DFT results

Formula, Space group, Case, Theory, Remark, Result
BC(a) → B(a) + C(a) step on the RuAl(100) slab terminated by Al, -, -, r2SCAN+rVV10//rev-vdW-DF2, not checked against measurements, reaction energy at infinite separation of the adsorbed species 1.73 eV
"hydroxylated wurtzite ZnO(0001) with 5.6 bridging OH per nm², plus 7.4 HF per nm² adsorbed on it", -, "reaction HF(g) → HF(surface, split or whole), lateral cell area of 1.08 nm²", r2SCAN+rVV10, "not checked against measurements; a rebuilt layer, which a real surface needn't reach; the polar slab has an unscreened field", average reaction energy from zero to this coverage -1.48 eV; mean ΔE_rxn from 5.6 nm⁻² up to this coverage -0.99 eV
Si, Fd-3m, "interstitial Ar at the (111) extrinsic stacking fault, q = 0", PBEsol on rescaled r2SCAN geometries (VASP), not checked against measurements, minimum segregation energy over sites in or beside the fault (negative for attraction) -1.582 eV
MgCl2(10-14), -, "reaction Mg* + Cl* + C2H6(g) → Mg(C2H5)* + HCl(g) at a top Mg atom (originally bonded to 5 Cl), lateral cell area of 1.56 nm²", HSE06-D3(BJ)//r2SCAN+rVV10, not checked against measurements, reaction energy for uptake of the ligand 2.87 eV
gas-phase dissociative ionization e⁻ + Me-amd → CH3NCNCH3 + CH3⁺ + 2 e⁻, -, "parent molecule: the neutral radical of the N,N'-dimethylacetamidinato ligand", r2SCAN-D4//ωB97X-D3(BJ), not checked against measurements, minimum energy thermochemically required for the reaction at 0 K 11.21 eV
NbCl5 adsorbed on the α-quartz SiO2 (0001) surface (9.7 geminal silanols nm⁻²), -, "molecular adsorption, coverage 0.70 nm⁻²", HSE06-D3//r2SCAN+rVV10, the same calculation in r2SCAN+rVV10 missed its lab check, adsorbate binding energy E_b (more negative = stronger binding) -0.94 eV
the gas-phase dissociative electron attachment e⁻ + BH2(OtBu) → BH2⁻ + OtBu, -, -, B2GP-PLYP-D3(BJ)//ωB97X-D3(BJ), not checked against measurements; a ground state's spin is unsure, minimum energy thermochemically required for the reaction at 0 K 5.85 eV
gas-phase reaction Ti(NMe2)2(OH)2 → Ti(NMe2)2(OH) + OH, -, -, a collision-limit estimate on ωB97M(2)//PBE0-D3(BJ), not checked against measurements, upper limit of log10 k∞ (k∞ in s⁻¹) at 200 °C -33.9; upper limit of log10 k∞ (k∞ in s⁻¹) at 300 °C -24.8; upper limit of log10 k∞ (k∞ in s⁻¹) at 400 °C -18.5
gas-phase reaction Zn(hfac)2 → Zn(hfac) + hfac, -, hfac: hexafluoroacetylacetonato, a collision-limit estimate on PBE0-D3(BJ), not checked against measurements, upper limit of log10 k∞ (k∞ in s⁻¹) at 200 °C -25.4; upper limit of log10 k∞ (k∞ in s⁻¹) at 300 °C -17.1; upper limit of log10 k∞ (k∞ in s⁻¹) at 400 °C -11.3
splitting of chemisorbed CH3N into adsorbed CH3 and a nitrogen adatom on Al-terminated Al3Ta(110), -, -, harmonic transition-state theory on r2SCAN+rVV10//rev-vdW-DF2, the same calculation in rev-vdW-DF2 missed its lab check on barriers, "base-10 logarithm of the forward reaction rate constant in s⁻¹ at 200 °C -9.0; base-10 logarithm of the forward reaction rate constant in s⁻¹ at 300 °C -5.0; base-10 logarithm of the forward reaction rate constant in s⁻¹ at 400 °C -2.1; log10 of the reverse rate constant in s⁻¹ at 300 °C, per site at unit coverages -3.4"
Sr-site-substituted SrTiO3 in the perovskite structure (4 Ca per 8 f.u.), -, "one quasi-random cell, (001) film at +3% biaxial strain, space group Pm", GGA-PBEsol, not checked against measurements; for one orientation of the dopants, computed energy band gap 2.52 eV
hydrogen-passivated silicon (001) surface with 2×1 periodicity, -, "reaction SiHSiH3(g) + H* → SiH2(SiH3)* (insertion in a surface bond) at a surface Ge atom next to Si, 2.36 nm² slab cell", rev-vdW-DF2//r2SCAN+rVV10, not checked against measurements; a structure isn't fully relaxed, reaction energy relative to the separated reactants -2.94 eV
amorphous In-Zn-O with In:Zn = 1:1, -, hydroxyl's H at interstitial H (charge -1; with two electrons trapped on metals), LAK on r2SCAN geometries, "such values missed their lab check, which had only other elements; a learned potential made the glass; most sites may ionize in a larger cell; some sites aren't minima in HSE06; most sites include a lasting rearrangement of the glass; most sites are probably less stable than at charge +1", "absolute ²H quadrupole coupling constant C_Q, averaged over 16 sites 0.225 MHz; smallest absolute ²H quadrupole coupling constant C_Q among 16 sites 0.127 MHz; largest ²H NMR quadrupolar coupling magnitude C_Q in a set of 16 sites 0.291 MHz; 1σ spread in the magnitude of C_Q(²H) across 16 sites 0.060 MHz; ²H C_Q magnitude (mean of the 6 sites on O bonded to 2 In and 1 Zn) 0.216 MHz; size of the quadrupole coupling C_Q of ²H (mean over the 5 sites where its O is bonded to 3 In) 0.253 MHz"
"Al2O3(0001) (α phase, clean surface)", -, "surface Al atom (bonded to 6 O; 0.7 Å below the adsorbate-free surface's top heavy atom) beside reacted SiCl4 (split into Cl3Si (on Al and O) and Cl (on Al)), adsorbed at a surface density of 0.73 × 10¹⁴ per cm²", r2SCAN ΔSCF on r2SCAN+rVV10 geometries, "its lab check passed, but had no case like this; its calibration, in a metal, may not carry over; other products may be lower", "Al 2p3/2 binding energy (referenced to the vacuum level of the adsorbate-free surface, calibrated to one measured line) 78.86 eV"
yttrium nickel germanide YNiGe3, Cmmm, "DFT-r2SCAN optimised structure, a_0 < c_0 < b_0", HSE06 + Boltzmann transport with a constant mean free path, the same calculation in r2SCAN missed its lab check; a component's sign depends on the scattering that is assumed; so anisotropic that a polycrystal's value can lie far from the mean, "ordinary R_H (B ∥ a, B → 0, 295 K) -0.217 ×10⁻¹⁰ m³/C; ordinary R_H (B ∥ b, B → 0, 295 K) 4.84 ×10⁻¹⁰ m³/C; ordinary part of the weak-field Hall coefficient at 295 K for H//c (R_H < 0 if electron-like) -4.02 ×10⁻¹⁰ m³/C; low-field ordinary Hall constant at 295 K, averaged over field directions (positive if hole-like) 0.200 ×10⁻¹⁰ m³/C"
gaseous RhH(MeCp)I, -, -, ωB97X-D3(BJ), -, net dipole moment 6.23 D
diamond-cubic Ge, Fd-3m, "Ir on Ge's site, net spin 0 μB at charge +1 and 1 μB at charge 0", r2SCAN meta-GGA, "such barriers missed their lab check, and real ones can be far lower", "Marcus-theory energy barrier to electron capture, initial charge +1 1.09 eV; hole capture barrier E_b (classical, CCD, initial charge state q = 0) 0.21 eV; nonradiative hole capture barrier in the Marcus approximation, charge state 0 before capture 0.19 eV"
a-HfO2, -, "reaction Hf-O + H2 → Hf-H + H-O of one molecule with one Hf-O bond, representative scissile bond of 2.2 Å, attacked Hf center 8-fold coordinated by O, departing O 3-fold by Hf, angled 103° and 144° from that bond", transition-state theory on r2SCAN+rVV10, "not checked against measurements; a learned potential made the glass; other bonds change too; may be several orders of magnitude too high; the search is unsure in glasses with a metal; rough, as the saddle's unstable mode wasn't resolved; the attacked bond doesn't fully break; a higher saddle may lie on the way; no tunnelling or back reaction", "decadic logarithm of the rate in s⁻¹, normalised per bond, with the dissolved molecules in equilibrium with 1 bar of gas at 25 °C -40.3"
SiClF adsorbed on Ru/Si-terminated CsCl-type RuSi(110), -, -, r2SCAN+rVV10//rev-vdW-DF2, the same calculation in rev-vdW-DF2 missed its lab check, "formation energy relative to HF(g), SiH4(g), HCl(g) and H2(g) -3.18 eV"
a free-standing (001) film of 6 cation layers cut from antipolar orthorhombic (Pbca) Hf0.5Zr0.5O2, -, "indexed on a 10.0 × 5.2 × 5.1 Å cell, Hf and Zr in alternate planes, at -1.5% biaxial strain, bare", PBEsol on r2SCAN+rVV10 geometries, not checked against measurements, "specific surface energy (mean of both faces, relative to the equally strained crystal) 1.70 J/m^2; total energy referenced to the zero-strain bulk monoclinic phase (space group P21/c) 512.1 meV per cation; energy of the bulk counterpart under the same strain above the strain-free bulk P21/c phase 60.8 meV per cation; magnitude of the vacuum-level step across the film 0.00 eV"
fluorine-terminated bixbyite-type In2O3(111) with a F surface density of 3.4 nm⁻², -, "reaction In(Me2amd)2* + F* + H(Me2amd)(g) → In(Me2amd)3* + HF(g) (Me2amd = N,N'-dimethylacetamidinate) at a top In atom (originally bonded to 3 O and 3 F), lateral cell area of 1.78 nm²", r2SCAN+rVV10, not checked against measurements; a state may be metastable, reaction energy for uptake of the ligand 1.80 eV
a free-standing (101) film of 6 cation layers cut from tetragonal (P42/nmc) HfO2, -, "indexed on a 3.6 × 3.6 × 5.2 Å cell, bare, doped with 2 In for Hf and 1 O vacancy per 45 Å² cell, dopants in the outermost cation layer", PBEsol on r2SCAN+rVV10 geometries, the same calculation in r2SCAN+rVV10 missed its lab check; includes the doped film's leaving its phase; the doped film is only metastable with the dopants in the middle, segregation energy from the film's middle (negative if favorable) -1.395 eV per In
C54 TiSi2, -, "V_Ti-mediated Pd_Ti diffusion, path: the lowest for long-range travel", GGA-PBEsol, a rival form or path lies close; not checked against measurements, "lowest eigenvalue of the saddle-point elastic dipole tensor relative to the orientation-averaged ground state (positive for lattice expansion) -0.8 eV; middle principal value of the elastic dipole difference between the transition state and the orientational average of the ground state, positive for expansion 6.9 eV; largest principal value of the saddle-point elastic dipole tensor relative to the orientationally averaged ground-state dipole tensor (positive for lattice expansion) 18.3 eV"
amorphous Ga-Zn-O with Ga:Zn = 1:1, -, "Zn atom (neighbours O at 1.98, 1.99, 2.02 and 2.09 Å; nearest metal Ga at 2.98 Å; 4.38 Å from the defect) at an O vacancy (charge +1; the missing O was bonded to 4 Zn; nearest metals Zn at 1.9 Å, Zn at 1.9 Å, Zn at 2.1 Å, Zn at 2.8 Å and Ga at 3.3 Å)", r2SCAN meta-GGA, not checked against measurements; a learned potential made the glass; the isotropic part lacks core polarization; this form is never the stable one in HSE06, isotropic ⁶⁷Zn hyperfine coupling constant 14.9 MHz; principal ⁶⁷Zn hyperfine coupling constant of smallest magnitude 14.3 MHz; principal value of A(⁶⁷Zn) with the second-largest magnitude 14.7 MHz; largest-magnitude ⁶⁷Zn A-tensor principal component 15.8 MHz
gas-phase dissociation RhCp(C2Me2)(CO) → RhCp(CO) + MeC≡CMe, -, C2Me2: 2-butyne, r2SCAN-D4//ωB97X-D3(BJ), not checked against measurements; a ground state's spin is unsure, bond dissociation energy at 0 K 2.07 eV
gaseous TaI⁺, -, "quartet, cation of: tantalum monoiodide", ωB97X-D3(BJ), -, net Hirshfeld charge on the Ta atom 0.81 e; net Hirshfeld charge on the I atom 0.19 e; Hirshfeld spin density on Ta 2.98; Hirshfeld spin density on I 0.02
atomic bromine on the bare Ru(0001) surface, -, adsorbate surface density 0.99 × 10¹⁸ m⁻², vdW-DF2, the same calculation in r2SCAN+rVV10 missed its lab check, adsorbate binding energy E_b (more negative = stronger binding) -3.16 eV; adsorption energy relative to ½ Br2 -2.11 eV
reaction CHCl2I(g) + e⁻ → CHCl2(g) + I⁻(g), -, -, PBE0-D3(BJ)//ωB97X-D3(BJ), not checked against measurements, minimum energy thermochemically required for the reaction at 0 K -1.17 eV
amorphous InGaZnO4, -, "In atom (with a share of the trapped electrons; neighbours O at 2.11, 2.18, 2.18 and 2.46 Å; nearest metal In at 2.84 Å; 4.25 Å from the defect) at interstitial H (charge -1; as a hydroxyl; nearest metals Zn at 2.4 Å, Zn at 2.5 Å, In at 2.6 Å, Zn at 3.0 Å and Ga at 3.4 Å)", HSE06 ΔSCF on r2SCAN geometries, "not checked against measurements; a learned potential made the glass; metals trap two of the electrons, and in HSE06 such forms are almost never as stable as charge +1; without the cell's charged background, about 0.2 eV higher per unit of positive charge", In 3d core-level binding energy shift relative to the In average in the defect-free film -0.47 eV
polar orthorhombic (Pca21) Hf0.5Zr0.5O2 with S on 6.25% of the anion sites, -, "zero stress, one Hf16Zr16O60S4 special quasirandom structure (SQS)", r2SCAN+rVV10, -, "effective coordination number of Hf 6.5; d_mean(Hf), bond length 2.145 Å; effective coordination number of Zr 6.4; d_mean(Zr), bond length 2.156 Å; effective coordination number of O 3.4; d_mean(O), bond length 2.143 Å"
amorphous In-Ga-Zn oxide (In:Ga:Zn = 4:1:1), -, "In atom (bonded to 5 O; 3.74 Å from the defect) at interstitial H (charge -1; as H on metal; nearest metals Zn at 1.6 Å, In at 1.8 Å, In at 3.0 Å, Ga at 3.2 Å and In at 3.2 Å)", LAK on r2SCAN geometries, "such values missed their lab check, which had only other elements; a learned potential made the glass; usually not the lowest form at this charge", quadrupole coupling constant C_Q of ¹¹⁵In 316 MHz
pair of neutral Ru and Ag atoms in vacuum, -, "collision: head-on, energy: CM frame, electronic state: lowest found", scalar-relativistic LDA, not checked against measurements, turning-point distance for a collision energy of 1000 eV 0.695 Å; turning-point distance for a collision energy of 3000 eV 0.4974 Å